Calculated properties

| crystal | space group | system | method | remark | surface formation energy [J m-2] |
|---|---|---|---|---|---|
| Sn$_2$Nb | No. 139 | (100) slab, slab thickness = 9.1 Å | PET-MAD-S 1.6 (machine-learned potential) | - | 1.5 |
| Nb$_5$S$_4$ | No. 87 | (101) slab, slab thickness = 6.2 Å | AM05 | doubtful: it includes the strain energy of another functional's geometry | 1.6 |
| Ti$_3$N | No. 167 | (10$\bar{1}$0) slab, slab thickness = 5.9 Å | DFT-HSE06 | doubtful: it includes the strain energy of another functional's geometry | 2.5 |
| Ni$_2$RhNb | No. 59 | (001) slab, slab thickness = 4.6 Å | DFT-PBEsol | - | 2.8 |